DFT results

compound & symmetry & system & theory & remark & surface energy γ [J m-2] \\
\hline
(100)-oriented MgRe2N4 surface & Pbcn & - & r2SCAN & - & 1.58 \\
(11-21)-oriented Ti2TaO2N surface & P-6m2 & - & r2SCAN & - & 2.08 \\
(110)-oriented PtAlSn surface & F-43m & - & PBEsol & - & 1.13 \\
TiZnGa2 & Pmma & (012) surface & r2SCAN & - & 1.28 \\
BaPbHf2O6 & Fm-3m & (211) surface & r2SCAN & - & 1.34 \\
(100)-oriented Zn2BeS3 surface & Cmc21 & - & r2SCAN+rVV10 & - & 0.68 \\
(211)-oriented CdAs2 surface & I4122 & - & r2SCAN & may be polar & 0.63 \\
(112)-oriented CaCdW2O8 surface & I-4 & - & r2SCAN & - & 0.64 \\
(10-1)-oriented CuGeO3 surface & P2/m & - & r2SCAN+U+rVV10 & - & 0.26 \\
(20-1)-oriented Hf2Zr6C5O4 surface & C2/m & - & r2SCAN & - & 1.23 \\
(110)-oriented Sc2Nb2F13 surface & P-1 & - & r2SCAN & - & 0.63 \\
(100)-oriented RbCa3Nb4O13 surface & Pmc21 & - & r2SCAN & - & 0.26 \\
Ba6Sr4V6O25 & P1 & (100) surface & r2SCAN & - & 0.64 \\
Y3W2SbO12 & Pc & (21-1) surface & r2SCAN & - & 0.87 \\
(110)-oriented LaWN3 surface & Pna21 & - & r2SCAN & - & 1.48 \\
(11-23)-oriented Ti3O surface & P-31c & - & r2SCAN+rVV10 & - & 2.38 \\
(20-21)-oriented YHf2 surface & P6/mmm & - & r2SCAN & - & 1.59 \\
(211)-oriented RaTiO3 surface & P4mm & - & r2SCAN+rVV10 & - & 1.09 \\
(211)-oriented Th5Ag2Sb surface & I4/mcm & - & r2SCAN+rVV10 & - & 1.35 \\
(001)-oriented NbMoAs2S4 surface & P21/c & - & PBEsol & - & 0.06 \\
(001)-oriented FeB-type YPt surface & - & - & PBEsol & - & 1.36 \\
(201)-oriented Rb15Sc7Ir8O30 surface & C2/m & - & r2SCAN & may be polar & 0.78 \\
LaY3Hf2Ta2N10 & P1 & (10-1) surface & r2SCAN & may be polar & 1.71 \\
(201)-oriented MgNi2Pt9Zn4 surface & Pmmm & - & r2SCAN & - & 1.76 \\
(10-12)-oriented ThRuAlH2 surface & P63/mmc & - & r2SCAN & - & 1.23 \\
GdHO & F-43m & (331) surface & r2SCAN & - & 0.99 \\
(130)-oriented SrCuInS3 surface & Cmcm & - & r2SCAN+rVV10 & - & 0.59 \\
(110)-oriented inverse spinel CoGa2O4 surface & Imma & - & r2SCAN & - & 1.43 \\
(101)-oriented Sc17Ti4Ta4C21 surface & P-1 & - & r2SCAN & - & 2.02 \\
(110)-oriented β-CaB4O7 surface & - & - & r2SCAN & - & 1.03 \\
La2Si & I4/mcm & (110) surface & r2SCAN & - & 0.86 \\
(301)-oriented Pt6Cu3H surface & Pmmn & - & r2SCAN & - & 1.34 \\